First-principles data

[DFT (r2SCAN)] intermetallic Fe2CoNi5 (space group Pmmm) (remark: doubtful: it includes the strain energy of another functional's geometry): ΔH_f = -0.12 eV atom⁻¹
[DFT (LDA)] intermetallic Ta2MoCo6Al3 (space group P4/mmm) (remark: doubtful: it includes the strain energy of another functional's geometry): ΔH_f = -0.43 eV atom⁻¹
[PBEsol+D3(BJ)] intermetallic La4Ag5Au (space group Amm2) (remark: doubtful: it includes the strain energy of another functional's geometry): ΔH_f = -0.23 eV atom⁻¹
[RPA@r2SCAN] intermetallic TiNi2Pd (space group P4/mmm): ΔH_f = -0.49 eV atom⁻¹
[RPA@r2SCAN] Li2 Mg1 S4 Si1 (space group I-4): ΔH_f = -1.45 eV atom⁻¹
[DFT-PBEsol] intermetallic Ba3La6CoNi2 (space group P-31m): ΔH_f = -0.07 eV atom⁻¹
[PET-OMAD-S+D3(BJ) (machine-learned potential)] Ba4 Br1 Sb1 Te2 (space group I4/mmm): ΔH_f = -1.67 eV atom⁻¹
[DFT (r2SCAN)] intermetallic TiTaCo4Pt2 (space group Pmm2) (remark: doubtful): ΔH_f = -0.39 eV atom⁻¹
[rev-vdW-DF2] C12H14N4O6Hg (space group P-1) (remark: doubtful: it includes the strain energy of another functional's geometry): ΔH_f = -0.36 eV atom⁻¹
[DFT (r2SCAN)] TiWRu2Si4 (titanium tungsten ruthenium silicide) (space group P2/m): ΔH_f = -0.42 eV atom⁻¹
[hybrid DFT (HSE06)] Co3CuNi4 (space group P2/m) (remark: doubtful: it includes the strain energy of another functional's geometry): ΔH_f = -0.02 eV atom⁻¹
[r2SCAN+rVV10] intermetallic MnIr2 (space group C2/m) (remark: not the ground state; doubtful: it includes the strain energy of another functional's geometry): ΔH_f = 0.01 eV atom⁻¹